When the reaction AsH2C(CH3)3(g) → AsHC(CH3)3* + H* (dissociative adsorption; AsHC(CH3)3 goes to the In atom and H to the P atom) at two top atoms that face each other across a trough (bare In and bare P) on clean InP(110) surface (A_cell = 1.47 nm²) is calculated with r²SCAN+rVV10 (remark: charges from the smooth valence density), the q_Bader(reacting In) at the TS is 0.86 e, the q_Bader(reacting P) at the TS is -0.71 e, the q_Bader(reacting As) at the TS is 0.26 e and the q_Bader(reacting H) at the TS is 0.02 e.